DFT results

Formula & Space group & Case & Method & Remark & Net moment [μB per atom] & measured \\
\hline
RuCo3Si4 & No. 146 & +2% biaxial strain parallel to (0001) & DFT (PBE) & - & 0.1 & - \\
PtNi3 & No. 65 & - & r2SCAN meta-GGA & - & 0.6 & Ni0.75Pt0.25 (alloy): saturation moment per atom 0.44 μB \\
Ni3Au3InSn & No. 25 & - & AM05 & - & 0.1 & - \\
Mn4Co4CN & No. 123 & at p = 1.5 GPa & DFT (PBEsol) & - & 1.4 & - \\
InFeO3 & R3c & spins alternating (0001) planes & DFT-LDA & doubtful & 0.0 & - \\
Sr2ZrRuO6 & No. 87 & - & SCAN & - & 0.2 & - \\
CoO & Cmc21 & - & DFT (PBE) & - & 0.0 & - \\
CrPtS4 & P2/m & +0.75% uniaxial strain along [001] & rev-vdW-DF2 & - & 0.4 & - \\
FeCoNi2B2 & No. 42 & - & DFT (PBEsol) & - & 0.5 & - \\
bcc elemental iron & - & - & WC & - & 2.1 & saturation moment per atom 2.2 μB (bcc, 0 K) \\
RhCo & No. 166 & - & PW91 & - & 1.1 & - \\
Co2Ni2Pd & R-3m & on the lattice of Co2Ni2Cu & DFT (PBEsol) & - & 1.0 & - \\
Cs2Co2Zn4O7 & P42/mnm & - & PBE+U & - & 0.0 & - \\
HfV3O8 & No. 12 & - & SCAN & - & 0.2 & - \\
CeRhIn5 & No. 123 & -1.2% biaxial strain parallel to (001) & DFT (PBEsol) & - & 0.1 & - \\
Ti2Ta2Co5Ni & No. 99 & uniaxially strained by +2% along [001], zero transverse strain & DFT (PBEsol) & - & 0.4 & - \\